{"formula": "La4Cu3Au intermetallic", "sg": "Pmm2", "xc": "r²SCAN", "field gradient Vzz (Au) [×10²¹ V/m²]": 24.1, "field gradient's asymmetry (Au)": 0.16, "quadrupole coupling size (Au) [MHz]": 319, "highest NQR line (Au) [MHz]": 160}
{"formula": "yttrium iridium silicide (YIrSi)", "sg": "P2_1/c", "xc": "r²SCAN", "field gradient Vzz (Ir) [×10²¹ V/m²]": 13.0, "field gradient's asymmetry (Ir)": 0.58, "quadrupole coupling size (Ir) [MHz]": 257, "highest NQR line (Ir) [MHz]": 135}
{"formula": "TaMnRuPt intermetallic", "sg": "Pmmm", "xc": "r²SCAN", "field gradient Vzz (Pt) [×10²¹ V/m²]": 6.43, "field gradient's asymmetry (Pt)": 0.80}
{"formula": "CrPd3Au2 intermetallic", "sg": "Cmmm", "xc": "r²SCAN", "field gradient Vzz (Au) [×10²¹ V/m²]": -6.70, "field gradient's asymmetry (Au)": 0.22, "quadrupole coupling size (Au) [MHz]": 88.7, "highest NQR line (Au) [MHz]": 44.7}